Computed values

Calculations on cubic CrMo (space group Fd3̄m) with SCAN (remark: doubtful: it includes the strain energy of another functional's geometry) yield an enthalpy of formation of 0.2 eV/atom. Calculations on rhombohedral PbB₂SiO₆ (space group R3̄) with HSE yield an enthalpy of formation of -2.3 eV/atom. Calculations on trigonal Al₂AsSb (space group P3m1) with MACE-MPA-0 (machine-learned potential) yield an enthalpy of formation of -0.3 eV/atom. With MACE-MPA-0 (machine-learned potential), we obtain for monoclinic AgGaSO₅ (space group C2/c) an enthalpy of formation of -1.4 eV/atom.